{"compound": "C₈H₈ClN₃O₅Ru", "space_group": "P1̄", "method": "r2SCAN+rVV10", "valence-band hole effective mass at an angle of 2° to a [m_e]": 6.7, "effective hole mass along a direction tilted 2° from the c axis [m_e]": 18}
{"compound": "SrBiO(AsO4)", "space_group": "P-1", "method": "DFT-r2SCAN", "electron density-of-states effective mass [m_e]": 0.84, "conduction-band effective DOS at room temperature [per cm³]": 1.9e+19, "E_CB2 − E_CB1 [eV]": 0.65, "hole effective mass [m_e]": 1.7, "m_h* (DOS) [m_e]": 1.8, "N_v at room temperature [per cm³]": 6.3e+19}